Calculated properties

the reaction Al(CH3CH(CH2)CH3)3* → Al(CH3CH(CH2)CH3)2* + CH3CH(CH2)CH3* on Al-terminated RuAl(100) precovered with 1.9 Me-amd per nm² (1.61 nm² cell, Me-amd: N,N'-dimethylacetamidinate) was studied in rev-vdW-DF2 (remark: the barrier may be far too high, as the path may not begin at the reactant's lowest pose; the saddle has no imaginary mode on a rigid slab), where its Al-C bond length in the transition state (breaking bond) equals 2.12 Å, its net atomic Bader charges summed over the adsorbate in the transition state equals -0.59 e and its zero-point energy correction to the forward activation energy equals -0.04 eV.